First-principles data

## CH4N2Te (P2_12_12, no. 18), P = 0.5 GPa
r²SCAN+D3(BJ) results
volume: 13.2 Å³/atom

## Ge2H12Ga2N2 (P21/c)
vdW-DF3-opt1 results
calculated smallest direct gap: 3.663 eV

## Rb2MnH4 (I4/mmm, no. 139)
HSE results
remark: not the ground state; doubtful: it includes the strain energy of another functional's geometry
energy of formation: -0.14 eV/atom

## LaGeNbO6 (P-31c, no. 163)
r²SCAN results
remark: doubtful
hole mass (harmonic mean over directions): 1.934 m_e

## La2Te2HF (P-6m2)
TASK results
hole mass (harmonic mean over directions): 0.674 m_e

## TlBiSTe (R3m, no. 160)
GGA-PBEsol results
energy of formation: -0.34 eV/atom

## magnesium titanate (MgTiO3) (Cmcm, no. 63)
LDA results
calculated smallest direct gap: 2.124 eV
experimental value: MgTiO3 (R-3): band gap = 3.7 eV (298 K)

## TaV2Ni6Zn3 (Cmmm, no. 65)
r²SCAN+rVV10 results
density of states within about 0.4 eV of the Fermi level: 0.611 states/eV per atom

## ZrNi2Sb2 (I4/mmm, no. 139)
MS-PBEl results
energy of formation: -0.28 eV/atom

## CaMn2O5 (Pmmn, no. 59), [001] axis strained uniaxially by +3%
SevenNet-0 (machine-learned potential) results
energy relative to the unstrained cell: 2.819 meV/atom
uniaxial stress, positive in tension: 2.470 GPa

## CrIrTe (Cmcm, no. 63), P = 4 GPa
r²SCAN+D3(BJ) results
volume: 18.6 Å³/atom

## VCrIr6 (P4/mmm)
WC results
net moment: 0.18 μB/atom

## SrPbW2S8 (I-4, no. 82)
PET-MAD-S 1.6 (machine-learned potential) results
shear modulus (Hill average): 13.27 GPa
Young's modulus (Hill average): 35.81 GPa
elastic constant C11: 60.85 GPa
elastic constant C12: 35.43 GPa
elastic constant C13: 29.38 GPa
elastic constant C33: 50.07 GPa

## Be2Mg5S4Se3 (R3m, no. 160)
PET-MAD-S 1.6+D3(BJ) (machine-learned potential) results
energy of formation: -1.40 eV/atom

## Pd6Te5S (R32, no. 155)
GGA-PBEsol results
density of states within about 0.4 eV of the Fermi level: 0.523 states/eV per atom

## RbCrSe2 (R-3m, no. 166)
LDA results
net moment: 0.75 μB/atom

## MnSnS3 (P2_1/m, no. 11), ferromagnetic
HSE results
net moment: 0.96 μB/atom

## B1 cerium nitride, under biaxial strain of -0.5% in the (111) plane
r²SCAN results
mean Fermi velocity: 2.366 10⁵ m/s
energy relative to the unstrained cell: 0.894 meV/atom
mean in-plane stress, positive in tension: -1.426 GPa

## ε-cobalt (P4_132, no. 213), under biaxial strain of -4.5% in the (110) plane
HSE results
net moment: 1.88 μB/atom
experimental value: unstrained Co (P63/mmc): saturation moment per atom = 1.7 μB (bulk)

## Hf2Mn3Fe (R-3m, no. 166)
r²SCAN results
net moment: 0.88 μB/atom

## NiAu5 (P2/m, no. 10)
MACE-MPA-0 (machine-learned potential) results
bulk modulus: 141 GPa

## AgInSTe (R3m, no. 160)
PET-OMat-S (machine-learned potential) results
volume: 30.4 Å³/atom

## K2SnCl4I2 (I4/mmm)
GGA-PBEsol results
energy of formation: -1.33 eV/atom

## trititanium aluminide (Ti3Al) (Pm-3n, no. 223)
HSE results
longitudinal speed of sound in a polycrystal: 6.628 km/s
transverse speed of sound in a polycrystal: 3.487 km/s
elastic Debye temperature: 454.8 K
experimental value: Ti0.75Al0.25 (alloy, α2): Debye temperature = 495 K (calorimetric, low-temperature calorimetry)

## BaCa3Te4 (Cmmm, no. 65)
GGA-PBEsol results
calculated smallest direct gap: 1.321 eV

## TaIr2 (Fd-3m, no. 227)
OFR2 results
volume: 15.8 Å³/atom

## MnCo2Al3 (P4/mmm, no. 123)
MS-B86bl results
density of states within about 0.2 eV of the Fermi level: 0.368 states/eV per atom
spin polarisation near the Fermi level: -58.88 %
largest spin moment on one atom: 2.085 μB

## PtZnPb2O6 (R3, no. 146), R3 ordering, 47% unlike pairs
r²SCAN results
remark: doubtful: it includes the strain energy of another functional's geometry
energy of formation: -1.03 eV/atom

## Mg3Cd2ZnS6 (P-4m2)
r²SCAN results
hole mass (harmonic mean over directions): 0.588 m_e

## TiZnMg2 (P4/mmm, no. 123)
HSE results
energy of formation: 0.07 eV/atom

## SrMg2Sb2O8 (R-3, no. 148)
GGA-PBEsol results
hole mass (harmonic mean over directions): 2.497 m_e

## Cs2PbCl4 (C2/m, no. 12)
r²SCAN results
hole mass (harmonic mean over directions): 2.248 m_e
shear modulus (Hill average): 9.33 GPa
Young's modulus (Hill average): 23.90 GPa
Poisson's ratio (Hill average): 0.281
longitudinal speed of sound in a polycrystal: 2.725 km/s